Within M06-SX, orthorhombic V2TiMoS8 (Pmm2) is found to have a largest local magnetic moment (spin contribution) of 1.155 Bohr magnetons.
Cs2MoF5 (P4/mmm) was studied in TM, where its largest local magnetic moment (spin contribution) equals 2.465 Bohr magnetons.
Within LDA, KVS2O8 (R-3) is found to have a largest local magnetic moment (spin contribution) of 2.047 Bohr magnetons.
Within HISS, the triclinic CuWO4 (110) surface (10.3 Å film) (remark: not the ground state) is found to have a largest local magnetic moment (spin contribution) of 0.819 Bohr magnetons.